Computed values

r2SCAN gives Co8Al [I4/mmm] an electronic DOS in a window of about ±0.2 eV centered on the Fermi energy of 0.605 states/eV per atom, a spin polarization near EF of -53.01 % and a maximum local spin moment of 1.834 μ_B.
r2SCAN predicts that a (010)-oriented PtNiCu6 surface [C2/m, #12] (5.5-Å-thick slab) (remark: doubtful) has an electronic DOS in a window of about ±0.2 eV centered on the Fermi energy of 0.537 states/eV per atom.
r2SCAN gives the (11-20) surface of Sc2SnN [R-3m] (9.8 Å film) an electronic DOS in a window of about ±0.2 eV centered on the Fermi energy of 0.482 states/eV per atom.
optB88-vdW gives a (0001) thin film of Ti4In3 (thickness ≈ 12 Å, indexed as {0001} in the underlying hexagonal cell) an electronic DOS in a window of about ±0.2 eV centered on the Fermi energy of 1.300 states/eV per atom.
r2SCAN+rVV10 predicts that α-TiCl3 [R-3, #148] (remark: doubtful: the run may have ended in a false, metastable or unconverged electronic or spin state) has an electronic DOS in a window of about ±0.2 eV centered on the Fermi energy of 0.687 states/eV per atom and a spin polarization near EF of 100 %.
HSE06 gives a (100)-oriented K2NiF4-type Sr2RuO4 surface (3.8-Å-thick slab) an electronic DOS in a window of about ±0.2 eV centered on the Fermi energy of 0.217 states/eV per atom.
HISS gives a (010)-oriented Nb8Fe surface [Fmmm, #69] (19.4-Å-thick slab) an electronic DOS in a window of about ±0.2 eV centered on the Fermi energy of 0.728 states/eV per atom.
PBEsol gives a (10-10)-oriented Y2NO surface [R-3m, #166] (9.8-Å-thick slab) an electronic DOS in a window of about ±0.2 eV centered on the Fermi energy of 0.271 states/eV per atom.
r2SCAN predicts that the (010) surface of Au3O4 [P21/c] (13.6 Å film) has an electronic DOS in a window of about ±0.2 eV centered on the Fermi energy of 0.591 states/eV per atom.
HSE06 predicts that the (010) surface of Y6In5Ga [Cmmm] (15.6 Å film) has an electronic DOS in a window of about ±0.2 eV centered on the Fermi energy of 0.503 states/eV per atom.
HISS predicts that a (110)-oriented Mg4Sc3Ag surface [P4/mmm, #123] (4.9-Å-thick slab) has an electronic DOS in a window of about ±0.2 eV centered on the Fermi energy of 0.901 states/eV per atom.
r2SCAN+D3(BJ) predicts that a (010)-oriented Ca2RhGeSn surface [C2/m, #12] (4.4-Å-thick slab) has an electronic DOS in a window of about ±0.2 eV centered on the Fermi energy of 0.750 states/eV per atom.